First-principles data

According to PBEsol, a neutral Sr vacancy (site 1 of 2) in Sr4MoVO8 (strontium molybdenum vanadium oxide) in Cmmm (28-atom cell) has a density of electronic states g(E) within roughly 0.4 eV on either side of the Fermi level of 0.357 states/eV per atom, a spin polarization P close to the Fermi level of 17.16 %, a total spin moment per cell of 1.538 Bohr magnetons and a maximum site-projected spin moment of 0.842 Bohr magnetons.
At the r²SCAN level, a Ni atom occupying an Al lattice site in MoAl12 intermetallic in Im-3 (4.17% Ni) shows a density of electronic states g(E) within roughly 0.4 eV on either side of the Fermi level of 0.437 states/eV per atom.
At the GAM level, Ca4Ga2GeIr4Si in I4mm shows a density of electronic states g(E) within roughly 0.4 eV on either side of the Fermi level of 0.465 states/eV per atom and an excess enthalpy over a mechanical mixture of P4mm Ca2Ir2GaSi and P4mm Ca2Ir2GaGe of 0.219 meV/atom.
According to PBEsol, SrAg2Si2 (strontium silver silicide) in I4/mmm has a density of electronic states g(E) within roughly 0.4 eV on either side of the Fermi level of 0.304 states/eV per atom.
At the HSE06 level, Ag4Cu in P4/mmm shows a density of electronic states g(E) within roughly 0.4 eV on either side of the Fermi level of 0.241 states/eV per atom.
According to r²SCAN, a neutral Te vacancy in CuGa2Te4 (copper gallium telluride) in P-42m (28-atom cell) has a density of electronic states g(E) within roughly 0.4 eV on either side of the Fermi level of 0.379 states/eV per atom.
At the r²SCAN+rVV10 level, TiTa2Ge6 (titanium tantalum germanide) in C222 shows a density of electronic states g(E) within roughly 0.4 eV on either side of the Fermi level of 0.288 states/eV per atom.
At the r²SCAN level, Pd3Au3InSb in Pm shows a density of electronic states g(E) within roughly 0.4 eV on either side of the Fermi level of 0.390 states/eV per atom, a Hill-averaged shear modulus GH of 21.04 GPa, a Hill Young's modulus EH of 60.04 GPa, a maximum phonon frequency at Γ (simulation cell) of 156.2 1/cm, an excess enthalpy over a mechanical mixture of P-6m2 Pd6InSb and P-6m2 Au6InSb of -29.12 meV/atom and a Poisson's ratio (Hill) of 0.427.
At the PBEsol level, an Y atom occupying a Gd lattice site in GdCoC (gadolinium cobalt carbide) in P42/mmc (12.5% Y) shows a density of electronic states g(E) within roughly 0.4 eV on either side of the Fermi level of 0.741 states/eV per atom, a spin polarization P close to the Fermi level of 18.21 %, a total spin moment per cell of 47.48 Bohr magnetons and a maximum site-projected spin moment of 6.912 Bohr magnetons.
According to r²SCAN, a Ta atom occupying a Sn lattice site in Ti3Sn intermetallic in Pm-3m (1 in 8) has a density of electronic states g(E) within roughly 0.4 eV on either side of the Fermi level of 1.252 states/eV per atom.
According to HSE06+D3(BJ), Ta3WSe8 (tantalum tungsten selenide) in Cm has a density of electronic states g(E) within roughly 0.4 eV on either side of the Fermi level of 0.305 states/eV per atom.
At the optPBE-vdW level, neutral interstitial B in Ti2B3 (titanium boride) in Cmcm (50-atom cell) shows a density of electronic states g(E) within roughly 0.4 eV on either side of the Fermi level of 0.322 states/eV per atom.
According to r²SCAN, AsIn4N2P in Cm has a density of electronic states g(E) within roughly 0.4 eV on either side of the Fermi level of 0.090 states/eV per atom.
According to r²SCAN+SOC, a neutral Hf vacancy in Hf2RuGe2 in P4/mbm (30-atom cell) has a density of electronic states g(E) within roughly 0.4 eV on either side of the Fermi level of 0.451 states/eV per atom.
At the WC level, Nb6AlSn in Pm-3 shows a density of electronic states g(E) within roughly 0.4 eV on either side of the Fermi level of 1.186 states/eV per atom.
According to HISS, Sr2Ni4Ga3Sn intermetallic in C222 has a density of electronic states g(E) within roughly 0.4 eV on either side of the Fermi level of 0.380 states/eV per atom.